* S at the fcc Rh Σ5 (310)[001] symmetric tilt GB, A = 0.91 nm² per solute: r2SCAN (remark: only its sign was checked against measurements) Rice-Wang change in the work of separation per solute atom (negative if embrittling) (solute left where the cleavage finds it) -1.96 eV, change in the work of separation per area (solute left where the cleavage finds it) -0.34 J/m²
* reaction 2 WO2Cl2(g) → W(s) + WOCl4(g) + 3/2 O2(g): r2SCAN+rVV10//rev-vdW-DF2 (remark: this method missed its lab check, putting depositions too far uphill) electronic reaction energy 7.35 eV, reaction free energy with each gas at 1 bar (200 °C) 7.13 eV, reaction free energy with each gas at 1 bar (300 °C) 7.09 eV, reaction free energy with each gas at 1 bar (400 °C) 7.05 eV
* gaseous InFI2, name: fluorodiiodoindium: r2SCAN-D4//ωB97X-D3(BJ) (remark: not checked against measurements) vertical ionization energy 9.57 eV, adiabatic ionization energy 9.61 eV, adiabatic electron affinity 2.51 eV
* wurtzite AlN (space group P63mc), Si on N's site, net spin 1 μB at charge 0 and 0 μB at charge -1: HISS (remark: this method missed its lab check) transition level above valence band (0/-1) 3.42 eV, transition level below conduction band (0/-1) 3.20 eV
* bare Ta(110), ordered monolayer of the thiol C6H6S (R-SH → RS* + ½ H2, R = phenyl), 3.72 molecules per nm², 2 per cell: optB88-vdW on rev-vdW-DF2 geometries (remark: this kind of calculation missed its lab check; such changes were mostly too negative; noisy by about 0.05 eV; a packing with broken molecules is lower, so the layer may not last) change in work function on coating -1.82 eV
* InGaZnO4 (indium gallium zinc oxide) (space group P2/m), S on the O site (S_O), ordered-cation cell, O site, neighbours 2 Ga + 2 Zn, d_avg = 2.03 Å, M = 1 μB (q = +1), M = 0 μB (q = 0), metastable at q = 0: HSE06 (remark: one charge is never the lowest (negative U); such values missed their lab check) emission width at 0 K (electron capture at charge +1) 0.44 eV
* cubic yttrium(III) oxide, H interstitial (H_i), charge +1, C1 symmetry, local vibrational mode: the highest of 3, mainly a stretch of O-H: HSE06 at r2SCAN's lattice (remark: rough, as the stretch pulls hard on its neighbours) harmonic wavenumber 3365 cm-1
* the aqueous cleavage of the Si-N bond of Si(NHSiH3)3-NH2 (a cluster model of silicon nitride) by water (helped by H2PO4⁻), 3 further explicit waters, etchant at 1 mol/L, associative path: ωB97M-V/SMD//B3LYP-D4 (remark: this method missed its lab check; in ωB97M-V/SMD it lies below a neighboring minimum, so is no barrier from that side) Gibbs energy of the second transition state relative to the separated reactants (Si-N breaks, 25 °C) 6.3 kJ/mol
* polar orthorhombic (Pca21) Hf0.5Zr0.5O2 with uncompensated vacancies on 1.56% of the O sites, (001) film at -2% biaxial strain, one quasi-random Hf16Zr16O63 cell, uniform polarization reversal with oxygen crossing the cation planes, through Pbcm: r2SCAN (remark: not checked against measurements) switching barrier 135.3 meV per formula unit, energy of the reversed state relative to the start, with the dopants left in place 0.0 meV per formula unit, spontaneous polarization (half the charge switched along c) 66.2 μC/cm²
* dipolar dissociation (DD) channel e⁻ + ZrCl3(O2CH) → [O2CH]⁻ + [ZrCl3]⁺ + e⁻ (gas phase): PBE0-D3(BJ)//ωB97X-D3(BJ) (remark: not checked against measurements) thermochemical threshold energy at 0 K 9.55 eV
* C at the Σ5 (310)[001] symmetric tilt grain boundary of Cu (fcc), solute in interstitial positions, 4.95 per nm² of boundary area: r2SCAN shortest C-Cu distance 1.82 Å, Bader charge of the C solute -1.08 e, expansion normal to the boundary, relative to the clean one 0.28 Å
* gaseous GeCl2(NCMe), name: (acetonitrile)dichlorogermanium: r2SCAN-D4//ωB97X-D3(BJ) (remark: not checked against measurements) vertical ionization energy 9.02 eV, adiabatic ionization energy 8.20 eV, adiabatic electron affinity (the anion is in loosely held pieces) 1.58 eV, anion vertical detachment energy (the anion is in loosely held pieces) 2.23 eV
* the gas-phase reaction Ir(EtCp)(CO)2 → Ir(CO)2 + EtCp: optB88-vdW//PBE0-D3(BJ) (remark: not checked against measurements; spin-orbit coupling is treated only roughly) reaction enthalpy at 298 K 362.9 kJ/mol
* a-HfO2 with a surface OH coverage of 6.7 per nm², tetrakis(dimethylamido)hafnium adsorbed on a full inhibitor layer of chlorotrimethylsilane (bound by SiMe3Cl + H* → SiC3H9* + HCl; 2.5 per nm²), surface cell area 1.19 nm²: HSE06-D3(BJ)//r2SCAN+rVV10 (remark: not checked against measurements; one patch of a glass that a learned potential made) molecular adsorption energy (negative if bound) -1.03 eV
* cyclo[CH(CH2CH3)CH2CH2CH2CH2CH2] adsorbed on Ru(10-11): RPBE//rev-vdW-DF2 (remark: the same calculation in rev-vdW-DF2 missed its lab check) adsorption energy (negative if bound) 0.37 eV, formation energy (against CH4(g) and H2(g)) 6.67 eV
* gaseous Rh(CO)(NO), name: carbonyl(nitrosyl)rhodium: binary-encounter-Bethe (BEB) theory on Hartree-Fock orbitals with an ωB97M-V threshold (remark: not checked against measurements; its ionization threshold is unsure; Hartree-Fock's electronic state may differ from DFT's) total electron-impact ionization cross section at 70 eV 10.7 Å², total electron-impact ionization cross section at 100 eV 10.9 Å², total electron-impact ionization cross section at 200 eV 9.32 Å², total electron-impact ionization cross section at 500 eV 5.83 Å², total electron-impact ionization cross section at 1000 eV 3.63 Å²
* interstitial H near the interface of nitrided SiO2 on 4H-SiC(11-20), 5.5 Å deep in the amorphous SiO2 measured from interface #1, number of bonds: 1 to O for charge +1 e, 1 to Si for charge -1 e: r2SCAN (remark: one site in one model; its depth differs with its charge; the same calculation in HSE06 missed its lab check) effective correlation energy U (charge 0) -1.25 eV
* CdS (cadmium(II) sulfide) (space group P63mc), (10-10) IDB*, 2% biaxial tensile strain in the plane: r2SCAN (remark: not checked against measurements) fault energy 82.2 mJ/m²
* Si(110), with one H on each top Si atom, etch step (*Si)(*SiH)2SiH + HF(g) → (*Si)(*SiH)2SiF + H2(g) (HF replacing H), 1.25 nm² cell: rev-vdW-DF2//r2SCAN+rVV10 (remark: not checked against measurements) adsorption energy before reaction (negative if bound) -0.12 eV, reaction energy (from the separated reactants to the separated products) -0.98 eV, reaction energy (from the separated reactants to the adsorbed products, before desorption) -1.02 eV, desorption energy of the gaseous product 0.04 eV
* Ca-doped m-ZrO2 (P21/c), 3.12 cat% Ca, with 1.56% compensating O vacancies, Zr31CaO63 SQS supercell, one configuration, matched to the polar phase's (111) plane at +1% biaxial strain, own lowest-energy orientation: r2SCAN (remark: not checked against measurements) mean static permittivity (at fixed strain) 21.4, static permittivity normal to the film (at fixed strain, with its long axis at about 55° to the film's normal, its twofold axis at about 55° to the film's normal and the normal within its obtuse angle) 23.0, mean optical permittivity 4.96, lowest principal static permittivity (at fixed strain) 18.8, middle principal static permittivity (at fixed strain) 22.1, highest principal static permittivity (at fixed strain) 23.3
* atomic Cl adsorbed on Si-terminated tetragonal MoSi2(112) precovered with 4.0 N(CH3)2 per nm², supercell area of 1.24 nm²: optB88-vdW//rev-vdW-DF2 (remark: the same calculation in rev-vdW-DF2 missed its lab check on clean surfaces) adsorption energy (negative if bound) -3.62 eV, change in adsorption energy from the clean surface (positive if weaker) 0.14 eV
* the gas-phase dissociative ionization e⁻ + HfO2 → HfO + O⁺ + 2 e⁻: CCSD(T)//ωB97X-D3(BJ) (remark: not checked against measurements) thermochemical threshold energy at 0 K 18.81 eV
* the gas-phase dissociation MgMe2⁺ → MgMe + CH3⁺: ωB97M-V//ωB97X-D3(BJ) (remark: not checked against measurements) dissociation energy at 0 K 4.20 eV
* amorphous ternary oxide containing indium and zinc in a mole ratio of 5 to 1, In atom (bonded to 6 O; 3.87 Å from the defect) at an O vacancy holding one H (charge +1; as H on metal; the missing O was bonded to 3 In and 1 Zn; nearest metals In at 2.0 Å, Zn at 2.5 Å, In at 2.6 Å, In at 2.8 Å and In at 3.0 Å): HSE06 on r2SCAN geometries (remark: such values missed their lab check, which had only other elements; a learned potential made the glass) quadrupole coupling C_Q of ¹¹⁵In 243 MHz